TaPd3 (Pmmn), (100) surface, 9.1 Å film by rev-vdW-DF2 -> vacuum work function 4.96 eV
WTi2SiC4 (P3m1, #156), (11-20) face, 4.8 Å thick film by DFT (LDA) -> conduction band minimum below the vacuum level 3.88 eV
Cs3KAg2Sb2 (Pm, #6), neutral K on the Cs site (K_Cs) (site 3 of 3), 32-atom supercell by hybrid DFT (HSE06) -> calculated widest band gap in the vicinity of the Fermi level 1.560 eV, calculated E_gap (HOMO-LUMO) 1.560 eV
Fe3Co2Pt4 (C2/m, #12) by PET-OMat-S (machine-learned potential) -> formation energy -0.15 eV per atom